Relaxed structures from a DFT study of Cr on Si's site at the Si core of the Frank partial of vacancy type in SiC (P63mc)

They can include metastable forms and reference structures, such as a clean host or a free molecule. Learned potentials proposed many of the starting structures, and made any amorphous part.

The defect in the dipole's cell (C360CrSi359, charge -1, net moment 3 μB), relaxed in r2SCAN:
720
Lattice="15.9459 -19.0004 0.0069 16.0182 19.0004 0.1043 0 0 12.3107" pbc="T T T"
C 15.935 -9.074 0.032
Si 19.473 -8.433 0.047
C 14.197 -6.489 0.049
C 21.252 -8.997 0.051
Si 24.798 -8.038 0.065
C 19.481 -6.546 0.067
Si 15.983 -5.929 0.065
Si 21.236 -5.863 0.071
C 16.033 -4.058 0.098
C 21.252 -3.999 0.087
C 10.711 -3.708 0.065
Si 17.799 -3.435 0.102
Si 12.551 -3.337 0.099
C 17.876 -1.562 0.136
Si 16.136 -0.933 0.149
Si 21.347 -0.905 0.119
C 8.988 2.863 0.118
C 19.475 3.429 0.131
Si 21.234 4.002 0.12
Si 16.029 4.058 0.142
C 10.687 5.604 0.114
Si 7.116 5.746 0.066
C 16.008 5.932 0.117
C 21.267 5.862 0.095
Si 12.457 6.375 0.115
Si 17.77 6.573 0.109
C 7.126 7.653 0.065
C 12.467 8.253 0.095
C 17.767 8.466 0.089
Si 10.659 8.682 0.086
Si 15.991 9.079 0.089
C 10.662 10.563 0.067
C 12.694 -1.511 0.179
Si 10.983 -0.871 0.23
C 16.123 0.932 0.178
C 21.2 0.916 0.198
Si 14.389 1.551 0.198
Si 19.502 1.557 0.168
C 14.29 3.41 0.155
Si 10.733 3.745 0.151
C 11.044 0.918 0.288
Si 9.224 1.022 0.395
Si 6.354 0.231 1.224
C 4.493 -0.357 1.349
C 8 -3.318 1.407
Si 4.457 -2.306 1.421
Si 0.787 0.323 1.435
C 25.297 0.412 1.357
C 16.782 -16.754 1.477
C 18.616 -14.201 1.523
C 13.229 -14.042 1.509
Si 15.024 -13.492 1.519
Si 20.404 -13.519 1.549
C 15.04 -11.571 1.545
C 9.727 -11.108 1.523
Si 13.281 -10.829 1.541
C 7.945 -8.388 1.504
Si 11.513 -8.151 1.541
C 6.166 -5.674 1.479
Si 7.971 -5.225 1.464
C 2.629 -2.901 1.45
Si 24.247 -1.091 1.514
Si 27.167 0.528 1.53
C 6.348 2.285 1.48
Si 2.661 2.877 1.474
C 20.4 -11.588 1.574
Si 18.606 -10.996 1.563
C 18.599 -9.095 1.581
C 13.265 -8.933 1.557
C 23.924 -8.748 1.602
Si 16.83 -8.456 1.577
Si 22.118 -8.304 1.595
C 16.847 -6.566 1.601
C 22.118 -6.436 1.607
C 11.521 -6.267 1.557
Si 18.613 -5.933 1.609
Si 13.34 -5.833 1.59
Si 23.864 -5.705 1.603
C 18.652 -4.06 1.635
C 13.4 -3.983 1.633
C 23.843 -3.887 1.6
Si 15.186 -3.417 1.642
Si 20.404 -3.396 1.634
Si 9.819 -3.012 1.607
Si 25.497 -2.975 1.593
C 29.112 -2.934 1.579
C 30.897 -0.307 1.554
C 27.359 2.511 1.585
Si 29.174 3.02 1.592
Si 8.037 3.306 1.631
C 22.06 3.381 1.648
Si 23.866 3.749 1.611
C 8.028 5.217 1.617
C 23.925 5.627 1.603
Si 25.742 5.982 1.616
Si 9.776 6.097 1.645
Si 20.416 6.508 1.639
C 9.796 7.981 1.628
Si 7.981 8.375 1.606
C 15.122 8.423 1.632
C 20.416 8.393 1.622
Si 23.993 8.717 1.614
Si 13.329 8.942 1.63
Si 18.656 9.078 1.624
C 13.319 10.841 1.61
C 18.641 10.977 1.608
Si 11.51 11.301 1.604
Si 22.203 11.414 1.604
Si 16.858 11.634 1.606
C 11.497 13.215 1.593
C 16.842 13.556 1.588
Si 13.217 14.092 1.588
Si 18.639 14.174 1.58
Si 14.972 16.756 1.566
C 15.28 -1.553 1.687
C 20.502 -1.536 1.668
Si 13.553 -0.915 1.716
Si 18.74 -0.93 1.678
C 13.568 0.926 1.748
C 18.697 0.933 1.724
Si 22.152 1.526 1.676
Si 16.961 1.564 1.717
C 11.678 3.32 1.701
C 16.892 3.441 1.684
Si 13.409 3.99 1.69
Si 18.64 4.058 1.673
C 13.37 5.841 1.659
C 18.638 5.935 1.65
Si 15.125 6.537 1.653
C 9.952 -1.18 1.798
Si 11.829 1.506 1.802
C 8.765 -0.07 2.043
C 7.283 -0.56 2.609
Si 7.181 -2.511 2.901
Si 3.565 0.305 2.922
C 14.041 -16.694 3.018
Si 15.868 -16.1 3.022
Si 8.847 -7.852 3.043
C 8.834 -5.95 3.021
Si 5.314 -4.948 3.01
C 5.347 -3.003 2.971
C 1.72 -0.325 2.963
Cr 24.275 1.06 2.999
C 3.586 2.237 3.003
Si 5.402 2.908 3.028
C 15.912 -14.173 3.053
Si 17.709 -13.557 3.065
Si 12.365 -13.315 3.052
C 17.716 -11.637 3.094
C 12.378 -11.393 3.074
Si 15.94 -10.97 3.089
Si 21.263 -10.884 3.122
Si 10.632 -10.578 3.064
C 15.936 -9.074 3.109
C 21.252 -8.996 3.129
C 10.599 -8.681 3.073
Si 14.177 -8.368 3.101
Si 19.475 -8.431 3.125
Si 24.798 -8.038 3.142
C 14.198 -6.489 3.126
C 19.485 -6.542 3.145
C 24.8 -6.168 3.14
Si 15.984 -5.929 3.142
Si 21.242 -5.856 3.149
Si 10.662 -5.574 3.095
Si 26.522 -5.263 3.137
C 10.711 -3.708 3.143
Si 23.011 -3.293 3.14
C 26.495 -3.334 3.132
Si 28.164 -2.324 3.116
C 23.204 -1.373 3.13
C 28.079 -0.275 3.079
Si 29.961 0.352 3.094
C 24.655 3.05 3.133
Si 26.49 3.263 3.133
C 5.382 4.871 3.08
C 26.588 5.221 3.148
Si 7.116 5.746 3.143
Si 23.078 6.319 3.146
C 7.126 7.654 3.142
C 10.662 10.564 3.145
C 21.304 10.847 3.145
C 15.974 10.982 3.149
Si 14.174 11.554 3.145
Si 19.539 11.586 3.143
C 14.148 13.494 3.129
C 19.529 13.507 3.123
Si 15.929 14.189 3.124
C 15.906 16.117 3.106
Si 17.728 16.751 3.092
C 16.035 -4.058 3.175
C 21.266 -3.986 3.165
Si 17.8 -3.434 3.179
Si 12.551 -3.337 3.176
C 17.879 -1.561 3.212
Si 16.139 -0.934 3.226
Si 21.388 -0.894 3.201
C 8.988 2.863 3.196
C 14.293 3.41 3.233
C 19.49 3.428 3.216
Si 10.733 3.745 3.228
Si 21.25 3.988 3.201
Si 16.033 4.057 3.221
C 10.687 5.604 3.191
C 16.009 5.931 3.195
C 21.274 5.852 3.18
Si 12.457 6.375 3.193
Si 17.771 6.572 3.187
C 23.076 8.201 3.151
C 12.467 8.254 3.173
C 17.767 8.465 3.167
Si 10.659 8.683 3.164
Si 21.323 8.954 3.157
Si 15.991 9.079 3.167
C 12.693 -1.511 3.256
Si 10.982 -0.871 3.308
C 16.128 0.931 3.256
C 21.338 0.94 3.291
Si 14.392 1.55 3.276
Si 19.574 1.563 3.255
C 11.043 0.917 3.366
Si 9.223 1.022 3.473
Si 6.354 0.231 4.302
C 4.493 -0.357 4.427
Si 7.971 -5.225 4.541
C 8 -3.318 4.484
C 2.629 -2.901 4.528
Si 4.457 -2.306 4.499
Si 0.789 0.323 4.514
C 16.783 -16.753 4.555
C 18.617 -14.2 4.6
C 13.232 -14.039 4.587
Si 15.027 -13.49 4.595
Si 20.404 -13.518 4.626
C 15.041 -11.57 4.622
C 9.729 -11.104 4.601
Si 18.606 -10.996 4.64
Si 13.281 -10.828 4.615
C 13.265 -8.933 4.633
C 7.945 -8.388 4.582
Si 11.513 -8.151 4.617
C 11.521 -6.266 4.634
C 6.166 -5.674 4.556
C 30.902 -0.307 4.634
C 25.39 0.378 4.618
Si 27.227 0.511 4.624
C 6.348 2.285 4.558
Si 2.662 2.877 4.551
Si 14.975 16.756 4.644
C 20.401 -11.588 4.652
C 18.599 -9.095 4.657
C 23.924 -8.747 4.679
Si 16.83 -8.456 4.654
Si 22.118 -8.304 4.672
C 16.847 -6.566 4.678
C 22.119 -6.436 4.685
Si 18.614 -5.932 4.687
Si 13.34 -5.833 4.667
Si 23.866 -5.707 4.679
C 18.654 -4.059 4.711
C 13.4 -3.983 4.71
C 23.848 -3.888 4.679
Si 15.186 -3.418 4.719
Si 20.408 -3.393 4.709
Si 9.819 -3.012 4.685
Si 25.507 -2.989 4.68
C 29.115 -2.935 4.658
C 20.51 -1.531 4.736
Si 24.281 -1.098 4.68
Si 18.747 -0.931 4.749
C 27.373 2.511 4.665
Si 29.182 3.023 4.666
Si 8.037 3.306 4.708
Si 23.879 3.784 4.66
C 8.028 5.217 4.695
C 23.928 5.644 4.683
C 13.37 5.841 4.736
C 18.64 5.933 4.728
Si 25.748 5.99 4.684
Si 9.776 6.097 4.722
Si 15.125 6.537 4.73
Si 20.417 6.507 4.716
C 9.796 7.981 4.705
Si 7.981 8.375 4.683
C 15.122 8.424 4.71
C 20.416 8.392 4.699
Si 23.993 8.718 4.69
Si 13.328 8.943 4.708
Si 18.656 9.078 4.701
C 13.319 10.842 4.688
C 18.642 10.977 4.685
Si 11.51 11.301 4.682
Si 22.203 11.414 4.682
Si 16.858 11.634 4.684
C 11.497 13.216 4.671
C 16.842 13.556 4.666
Si 13.218 14.092 4.666
Si 18.639 14.174 4.658
C 15.28 -1.554 4.762
Si 13.553 -0.916 4.792
C 13.568 0.926 4.823
C 18.721 0.933 4.79
Si 16.974 1.563 4.786
C 11.678 3.321 4.778
C 16.897 3.44 4.761
C 22.084 3.369 4.758
Si 13.41 3.99 4.767
Si 18.644 4.056 4.754
C 9.951 -1.18 4.876
Si 11.829 1.506 4.878
Si 22.199 1.527 4.902
C 8.765 -0.07 5.12
C 7.283 -0.56 5.687
C 5.347 -3.003 6.048
Si 7.181 -2.511 5.979
C 1.721 -0.324 6.042
Si 3.565 0.305 6
Si 24.551 1.262 5.97
C 14.045 -16.693 6.098
Si 15.871 -16.099 6.1
C 15.913 -14.172 6.13
Si 17.71 -13.556 6.143
Si 12.378 -13.302 6.129
Si 10.634 -10.574 6.141
Si 8.847 -7.852 6.12
C 8.834 -5.95 6.098
Si 5.314 -4.947 6.088
C 3.586 2.237 6.081
Si 5.402 2.908 6.106
C 17.717 -11.636 6.172
C 12.382 -11.385 6.152
Si 15.94 -10.97 6.166
Si 21.264 -10.884 6.199
C 15.936 -9.073 6.186
C 21.252 -8.996 6.206
C 10.6 -8.679 6.151
Si 14.177 -8.368 6.178
Si 19.473 -8.433 6.203
Si 24.798 -8.038 6.22
C 14.197 -6.489 6.203
C 19.483 -6.545 6.223
C 24.801 -6.168 6.218
Si 15.984 -5.929 6.219
Si 21.238 -5.861 6.226
Si 10.662 -5.573 6.173
Si 26.525 -5.264 6.219
C 21.257 -3.996 6.242
C 10.711 -3.708 6.22
Si 22.997 -3.311 6.22
C 26.502 -3.338 6.218
Si 28.171 -2.327 6.198
C 23.165 -1.421 6.207
C 28.106 -0.276 6.171
Si 29.973 0.352 6.181
C 24.696 3.09 6.199
Si 26.546 3.318 6.204
C 5.382 4.871 6.158
C 26.6 5.245 6.224
Si 7.116 5.746 6.221
Si 23.075 6.327 6.224
C 7.126 7.654 6.22
C 23.075 8.205 6.229
C 17.767 8.465 6.244
Si 10.659 8.683 6.242
Si 21.321 8.956 6.234
Si 15.991 9.079 6.244
C 10.663 10.564 6.223
C 21.304 10.848 6.223
C 15.974 10.982 6.226
Si 14.174 11.554 6.223
Si 19.539 11.587 6.22
C 14.148 13.494 6.208
C 19.529 13.508 6.201
Si 15.929 14.189 6.203
C 15.906 16.117 6.185
Si 17.729 16.751 6.17
C 16.035 -4.058 6.252
Si 17.8 -3.434 6.254
Si 12.551 -3.337 6.253
C 17.88 -1.561 6.284
C 12.692 -1.511 6.332
Si 16.139 -0.934 6.3
Si 21.373 -0.908 6.288
C 16.13 0.931 6.324
Si 14.393 1.55 6.348
Si 19.556 1.555 6.345
C 8.987 2.863 6.273
C 14.293 3.41 6.309
C 19.491 3.425 6.298
Si 10.732 3.745 6.305
Si 21.249 3.992 6.29
Si 16.032 4.057 6.296
C 10.687 5.604 6.269
C 16.009 5.931 6.271
C 21.273 5.855 6.26
Si 12.456 6.375 6.27
Si 17.77 6.572 6.263
C 12.467 8.254 6.25
Si 10.982 -0.871 6.385
C 11.042 0.917 6.442
C 21.299 0.921 6.408
Si 9.223 1.022 6.55
Si 6.354 0.231 7.38
C 4.494 -0.357 7.505
C 16.784 -16.753 7.634
C 6.166 -5.673 7.634
Si 7.971 -5.225 7.619
C 8 -3.317 7.562
C 2.63 -2.901 7.606
Si 4.458 -2.306 7.577
Si 0.792 0.323 7.594
C 25.263 0.468 7.596
C 6.348 2.285 7.636
Si 2.662 2.877 7.63
C 18.617 -14.2 7.678
C 13.233 -14.038 7.664
Si 15.029 -13.489 7.673
Si 20.404 -13.518 7.704
C 15.041 -11.57 7.7
C 20.401 -11.588 7.73
C 9.729 -11.099 7.678
Si 18.606 -10.996 7.718
Si 13.283 -10.825 7.694
C 18.598 -9.096 7.735
C 13.266 -8.931 7.711
Si 16.829 -8.457 7.732
C 7.945 -8.386 7.66
Si 11.513 -8.149 7.696
C 11.521 -6.266 7.712
Si 13.34 -5.833 7.744
C 29.116 -2.936 7.739
Si 24.231 -1.091 7.725
C 30.906 -0.307 7.717
Si 27.192 0.527 7.678
C 27.368 2.52 7.739
Si 29.186 3.024 7.744
Si 23.878 3.796 7.749
C 16.842 13.556 7.744
Si 13.219 14.09 7.746
Si 18.639 14.174 7.736
Si 14.976 16.756 7.724
C 23.924 -8.748 7.757
Si 22.118 -8.304 7.75
C 16.845 -6.567 7.756
C 22.119 -6.437 7.763
Si 18.611 -5.935 7.764
Si 23.867 -5.708 7.758
C 18.649 -4.063 7.788
C 13.4 -3.983 7.788
C 23.847 -3.89 7.759
Si 15.185 -3.418 7.796
Si 20.4 -3.401 7.788
Si 9.819 -3.012 7.762
Si 25.499 -2.97 7.755
C 15.279 -1.553 7.837
C 20.492 -1.541 7.817
Si 18.735 -0.934 7.828
Si 8.037 3.306 7.786
C 16.891 3.44 7.838
C 22.088 3.363 7.834
Si 13.408 3.99 7.843
Si 18.639 4.058 7.831
C 8.028 5.217 7.773
C 23.93 5.647 7.755
C 13.37 5.841 7.813
C 18.637 5.935 7.805
Si 25.751 5.999 7.766
Si 9.776 6.097 7.8
Si 15.124 6.537 7.807
Si 20.414 6.51 7.794
C 9.796 7.98 7.783
Si 7.981 8.374 7.761
C 15.122 8.424 7.787
C 20.415 8.394 7.776
Si 23.993 8.721 7.769
Si 13.329 8.942 7.785
Si 18.655 9.079 7.779
C 13.319 10.841 7.766
C 18.641 10.978 7.763
Si 11.51 11.3 7.761
Si 22.203 11.415 7.759
Si 16.858 11.634 7.761
C 11.497 13.213 7.751
Si 13.553 -0.915 7.868
C 13.567 0.926 7.897
C 18.693 0.93 7.868
Si 16.958 1.563 7.863
C 11.677 3.321 7.855
C 9.952 -1.18 7.954
Si 11.828 1.506 7.954
Si 22.169 1.516 8.008
C 8.766 -0.07 8.198
C 7.284 -0.56 8.765
C 5.347 -3.003 9.126
Si 7.182 -2.51 9.056
C 1.723 -0.325 9.12
Si 3.566 0.305 9.079
Si 24.463 1.281 9.073
C 14.041 -16.693 9.175
Si 15.87 -16.099 9.178
C 15.912 -14.173 9.208
Si 17.71 -13.557 9.221
Si 12.378 -13.3 9.208
C 17.716 -11.637 9.25
C 12.383 -11.384 9.23
Si 15.94 -10.97 9.244
Si 10.635 -10.573 9.221
C 10.6 -8.678 9.229
Si 8.847 -7.851 9.199
C 8.834 -5.95 9.176
Si 5.314 -4.947 9.166
C 28.06 -0.271 9.235
C 3.586 2.237 9.159
Si 5.403 2.908 9.184
C 5.382 4.871 9.236
Si 17.729 16.751 9.248
Si 21.263 -10.885 9.277
C 15.935 -9.074 9.264
C 21.252 -8.997 9.284
Si 14.177 -8.367 9.257
Si 19.473 -8.434 9.28
Si 24.798 -8.04 9.298
C 14.196 -6.489 9.281
C 19.481 -6.546 9.301
C 24.801 -6.17 9.297
Si 15.982 -5.93 9.297
Si 21.237 -5.863 9.304
Si 10.662 -5.573 9.251
Si 26.522 -5.263 9.296
C 16.032 -4.059 9.33
C 21.254 -3.999 9.32
C 10.712 -3.708 9.298
Si 17.796 -3.436 9.332
Si 12.552 -3.337 9.331
Si 22.992 -3.311 9.296
C 26.494 -3.336 9.293
Si 28.159 -2.329 9.273
C 23.15 -1.419 9.279
Si 29.959 0.354 9.252
C 24.694 3.102 9.274
Si 26.539 3.321 9.287
C 26.6 5.247 9.302
C 10.687 5.604 9.346
Si 7.116 5.746 9.299
C 16.007 5.932 9.348
C 21.271 5.855 9.333
Si 23.073 6.326 9.304
Si 12.457 6.375 9.348
Si 17.768 6.574 9.34
C 7.126 7.653 9.298
C 23.075 8.204 9.306
C 12.467 8.253 9.328
C 17.766 8.466 9.321
Si 10.659 8.682 9.319
Si 21.321 8.957 9.312
Si 15.991 9.079 9.322
C 10.663 10.562 9.301
C 21.304 10.849 9.3
C 15.974 10.982 9.304
Si 14.174 11.554 9.301
Si 19.539 11.587 9.298
C 14.149 13.493 9.286
C 19.53 13.508 9.279
Si 15.93 14.189 9.281
C 15.907 16.116 9.263
C 17.871 -1.564 9.362
C 12.695 -1.511 9.411
Si 16.133 -0.934 9.377
Si 21.353 -0.908 9.365
C 16.116 0.931 9.401
Si 14.385 1.551 9.425
Si 19.521 1.554 9.421
C 8.988 2.863 9.351
C 14.289 3.41 9.386
C 19.483 3.426 9.372
Si 10.733 3.745 9.383
Si 21.244 3.992 9.366
Si 16.027 4.058 9.373
Si 10.983 -0.871 9.463
C 11.045 0.918 9.52
C 21.242 0.917 9.481
Si 9.224 1.022 9.627
Si 6.355 0.231 10.457
C 8.001 -3.317 10.64
C 4.494 -0.357 10.583
C 16.782 -16.753 10.711
C 13.23 -14.039 10.742
C 7.945 -8.388 10.738
C 6.166 -5.674 10.712
Si 7.972 -5.225 10.697
C 2.63 -2.902 10.684
Si 4.458 -2.306 10.655
Si 0.787 0.323 10.669
C 25.236 0.476 10.657
C 6.349 2.285 10.713
Si 2.661 2.877 10.707
C 18.616 -14.2 10.756
Si 15.027 -13.491 10.752
Si 20.404 -13.519 10.782
C 15.041 -11.57 10.778
C 20.4 -11.588 10.807
C 9.729 -11.101 10.756
Si 18.606 -10.996 10.796
Si 13.283 -10.825 10.773
C 18.598 -9.096 10.813
C 13.265 -8.931 10.789
C 23.924 -8.748 10.835
Si 16.829 -8.457 10.81
Si 22.118 -8.305 10.828
Si 11.513 -8.15 10.774
C 16.844 -6.568 10.833
C 22.118 -6.437 10.841
C 11.521 -6.266 10.79
Si 18.61 -5.936 10.842
Si 13.34 -5.833 10.823
Si 23.866 -5.707 10.835
C 23.844 -3.89 10.835
Si 9.819 -3.012 10.84
Si 25.493 -2.965 10.832
C 29.112 -2.934 10.813
Si 24.22 -1.085 10.793
C 30.896 -0.307 10.789
Si 27.167 0.528 10.759
C 27.361 2.518 10.816
Si 29.18 3.022 10.824
Si 23.872 3.791 10.833
C 23.928 5.644 10.834
Si 25.749 5.996 10.847
Si 7.981 8.374 10.839
Si 23.992 8.719 10.848
C 13.319 10.841 10.843
C 18.641 10.978 10.84
Si 11.51 11.3 10.837
Si 22.203 11.415 10.837
Si 16.858 11.634 10.839
C 11.497 13.213 10.827
C 16.842 13.556 10.822
Si 13.217 14.091 10.822
Si 18.64 14.174 10.814
Si 14.972 16.756 10.8
C 18.645 -4.064 10.866
C 13.4 -3.983 10.866
Si 15.186 -3.417 10.875
Si 20.396 -3.403 10.864
C 15.28 -1.552 10.919
C 20.481 -1.547 10.893
Si 13.553 -0.915 10.948
Si 18.726 -0.933 10.905
C 18.663 0.929 10.942
Si 16.941 1.564 10.939
Si 8.037 3.306 10.864
C 11.678 3.321 10.934
C 16.885 3.442 10.914
C 22.081 3.365 10.903
Si 13.408 3.99 10.922
Si 18.632 4.061 10.905
C 8.028 5.217 10.85
C 13.37 5.841 10.891
C 18.635 5.937 10.881
Si 9.776 6.096 10.878
Si 15.124 6.537 10.885
Si 20.412 6.514 10.869
C 9.796 7.98 10.861
C 15.122 8.423 10.865
C 20.414 8.396 10.853
Si 13.329 8.942 10.863
Si 18.654 9.079 10.856
C 9.953 -1.18 11.031
C 13.568 0.927 10.979
Si 11.829 1.506 11.034
Si 22.148 1.509 11.044
C 8.766 -0.07 11.276
C 7.284 -0.56 11.842
Si 7.182 -2.511 12.134
Si 5.314 -4.948 12.243
C 5.348 -3.003 12.204
C 1.72 -0.325 12.196
Si 3.565 0.305 12.155
Si 24.45 1.261 12.203
C 3.586 2.237 12.237
C 14.037 -16.694 12.253
Si 15.867 -16.1 12.256
C 15.911 -14.173 12.286
Si 17.709 -13.557 12.299
Si 12.374 -13.304 12.287
C 17.716 -11.637 12.328
C 12.381 -11.387 12.307
Si 15.94 -10.971 12.323
Si 10.633 -10.577 12.3
C 10.599 -8.68 12.307
Si 14.177 -8.368 12.335
Si 8.847 -7.852 12.277
C 8.834 -5.95 12.254
Si 10.662 -5.573 12.329
Si 28.158 -2.324 12.349
C 23.139 -1.42 12.346
C 28.065 -0.272 12.309
Si 29.954 0.353 12.327
Si 5.402 2.908 12.261
C 24.69 3.091 12.349
C 5.382 4.871 12.314
C 15.905 16.117 12.339
Si 17.728 16.751 12.325
Si 21.263 -10.885 12.355
C 24.8 -6.168 12.374
Si 26.522 -5.262 12.371
Si 22.989 -3.309 12.37
C 26.496 -3.338 12.365
Si 26.529 3.312 12.367
C 26.597 5.241 12.38
Si 23.074 6.319 12.386
C 23.075 8.201 12.385
Si 21.322 8.954 12.39
C 21.304 10.847 12.378
C 15.974 10.982 12.382
Si 14.174 11.554 12.379
Si 19.539 11.586 12.376
C 14.148 13.494 12.363
C 19.53 13.507 12.356
Si 15.929 14.189 12.358
